| formula | symmetry | case | theory | remark | result |
|---|---|---|---|---|---|
| substitutional B on the C sublattice with added H, close to the interface of SiO<sub>2</sub> on 4H-SiC(11-20) | - | 4H-SiC side, 2.2 Å from interface no. 1 | HISS | one site in one model; not checked against measurements | passivation reaction energy (negative if exothermic) exchanging atoms with H2 molecules (Fermi level at mid-gap of 4H-SiC) -0.46 eV |
| wurtzite GaN | P63mc | Be on Ga's site next to a vacancy of Ga, net spin 2 μB at charge 0 and 3 μB at charge -1 | r²SCAN | the same atoms are lower as another defect; may be a broken-symmetry spin state; the spin is unsure | mass-weighted displacement ΔQ between the charge states (0/-1) 1.33 amu^½ Å; largest displacement of an atom between the charge states (0/-1) 0.11 Å |
| layered hexagonal (held flat) ZnO with Na on 16.7% of the cation sites and Y on 16.7% of the cation sites | - | stress-free, one quasi-random Zn32Na8Y8O48 cell | r²SCAN | not checked against measurements | energy relative to the wurtzite phase 41.8 meV per formula unit |
| hydrogenated amorphous silicon, with 10% H (modelled as H12Si108) | - | reaction Si-Si + CH3OH → Si-OCH3 + H-Si of one molecule with one Si-Si bond, at one 2.45 Å bond picked for a low transition state, with the attacked Si bonded to 1 H and 3 Si, and the leaving Si to 4 Si at angles of 109°, 119° and 122° to the bond | r2SCAN+rVV10 | this method missed its lab check on reaction energies; a learned potential made the glass; some cells of the glass have a lower form; includes a settling of the glass itself | free energy of reaction (each gas at 1 bar, 25 °C) -1.52 eV; free energy of reaction (each gas at 1 bar, 400 °C) -0.83 eV; free energy of reaction (each gas at 1 bar, 900 °C) 0.03 eV |